Calculated properties

1. a-InGaZnO4 (6.9 OH/nm²), N atom (in C6H16HfN2; bonded to 2 C and Hf, and to Ga of the surface) of the adsorbed product of the step O-H* + O-Hf(NEtMe)3* → (O)2Hf(NEtMe)2* + HNEtMe (earlier: Hf(NEtMe)4 binds at O-H and loses NEtMe as HNEtMe), coverage 0.86 per nm²: HSE06 ΔSCF on r²SCAN+rVV10 geometries (remark: not checked against measurements; one small patch, and a learned potential made the glass; the surface is metastable, as it has a lower form; the product may have lower forms) core-level N 1s binding-energy shift (relative to N bonded to 2 C and Hf in gaseous Hf(NEtMe)4) 1.17 eV
2. β-silicon nitride (No. 176), (Ti(Si)–Ge(Si)) defect complex, charge 0, atom: N with 1 Si at 1.71 Å, 1 Ge at 1.82 Å and 1 Ti at 1.87 Å, 1.8 Å from the defect: HSE06 ΔSCF on r²SCAN geometries (remark: such values missed their lab check) core-level N 1s binding-energy shift (relative to the same site in the perfect crystal) -0.40 eV, core-level N 1s binding-energy shift (relative to the mean over N's sites in the perfect crystal) -0.30 eV
3. aminated monoclinic HfO2(001) slab with 3.8 NH2 and 3.8 OH per nm², both in bridge sites, N atom (bonded to 2 H and N, and to Hf of the surface; donating an H bond to O) of intact adsorbed N2H4, coverage 0.95 per nm²: r²SCAN ΔSCF on r²SCAN+rVV10 geometries (remark: not checked against measurements; the surface is metastable, as it has a lower form) core-level N 1s binding-energy shift (relative to N bonded to 2 H and N in gaseous N2H4) -0.59 eV, initial-state part of the N 1s shift (relative to N bonded to 2 H and N in gaseous N2H4) 1.33 eV, final-state (screening) part of the N 1s shift (relative to N bonded to 2 H and N in gaseous N2H4) -1.92 eV
4. Si3N4 on polar-face Al0.25Ga0.75N, N atom (bonded to 1 N at 1.65 Å, 2 Si at 1.75 to 1.86 Å and 1 Ga at 2.10 Å; 3.4 Å from the defect's centre; 1.3 Å into the amorphous Si3N4 from the interface at the metal face (0001) of Al0.25Ga0.75N) at an N dangling bond (backed by two Si and one Al) with Se in place of the N (charge +2; 1.4 Å into the amorphous Si3N4 from the interface at the metal face (0001) of Al0.25Ga0.75N) in a stack: PBEsol ΔSCF on HSE06 geometries (remark: atoms' shifts narrowly missed their lab check; one small model of the interface; includes a wider rearrangement of the stack; its carriers may lie in a trap of the stack's own; a bond of the stack has broken; a final state kept from drawing electrons into an empty level; includes this model's interface dipole) core-level N 1s binding-energy shift (relative to the mean line inside the Al0.25Ga0.75N without the defect) 2.42 eV, initial-state part of the N 1s shift (relative to the mean line inside the Al0.25Ga0.75N without the defect) 2.39 eV, final-state (screening) part of the N 1s shift (relative to the mean line inside the Al0.25Ga0.75N without the defect) 0.03 eV
5. bare cubic TaN(100), distorted, N atom (bonded to 2 C and Hf) of intact adsorbed Hf(NMe2)4, coverage 0.65 per nm²: RPBE ΔSCF on r²SCAN+rVV10 geometries (remark: not checked against measurements; the thin slab distorts; the surface is metastable, as it has a lower form; the slab is probably too thin, so it may be 0.4 eV off; the hole is probably overscreened in this small cell; a charge-transfer final state, so the main line may lie higher) core-level N 1s binding-energy shift (relative to N bonded to 2 C and Hf in gaseous Hf(NMe2)4, after adding the adsorbate-free surface's work function) -0.58 eV
6. bare Si0.5Ge0.5(100) slab with surface dimers buckled in a p(2 × 2) pattern, N atom (bonded to 2 C and Hf; one of 2 alike) of intact adsorbed HfCp(NMe2)3, coverage 0.82 per nm²: r²SCAN ΔSCF on r²SCAN+rVV10 geometries (remark: not checked against measurements; one random arrangement of the alloy; partly dissociated, with a bond stretched by over 18%; at best metastable, as a reacted form is lower) core-level N 1s binding-energy shift (relative to N bonded to 2 C and Hf in gaseous HfCp(NMe2)3, a mean over 3 such atoms) -0.29 eV, initial-state part of the N 1s shift (relative to N bonded to 2 C and Hf in gaseous HfCp(NMe2)3, a mean over 3 such atoms) 1.23 eV, final-state (screening) part of the N 1s shift (relative to N bonded to 2 C and Hf in gaseous HfCp(NMe2)3, a mean over 3 such atoms) -1.52 eV
7. clean NiSi(010) surface (indexed in Pnma with b as the shortest axis), N atom (in C2H6N; bonded to 2 C, and to Si of the surface) of reacted Sn(NMe2)4 (split into C6H18N3Sn (on Ni and Si) and C2H6N (on Si)), coverage 0.44 per nm²: RPBE ΔSCF on r²SCAN+rVV10 geometries (remark: not checked against measurements; the thin slab distorts; the surface is metastable, as it has a lower form; other products may be lower) core-level N 1s binding-energy shift (relative to N bonded to 2 C and Sn in gaseous Sn(NMe2)4, after adding the adsorbate-free surface's work function) -0.52 eV
8. Si3N4 layer on the (111) surface of silicon, N atom (bonded to 3 Si at 1.71 to 1.76 Å; 3.9 Å from the defect's centre; 4.3 Å into the amorphous Si3N4 from the interface) at an N vacancy (charge +1; 3.6 Å into the amorphous Si3N4 from the interface) in a stack: HSE06 ΔSCF (remark: atoms' shifts narrowly missed their lab check; one small model of the interface; atoms move off their sites) core-level N 1s binding-energy shift (relative to the mean line inside the amorphous Si3N4 without the defect) 0.80 eV